First-principles data

We ran r²SCAN+D3(BJ) on HfTiNb2Se2Te6 (P1) and found that its average volume per atom is 26.6 Å^3/atom.
When Na2CaHfTe4 (P2/m) (biaxially strained by +1% in the (010) plane) is calculated with GGA-PBEsol, the average volume per atom is 30.1 Å^3/atom.
When Ge3S4Te2 (P3m1) is calculated with rev-vdW-DF2, the average volume per atom is 22.3 Å^3/atom.
We ran PET-OMat-S (machine-learned potential) on La4Sc4Ge4CN (Cmmm) and found that its average volume per atom is 22.8 Å^3/atom.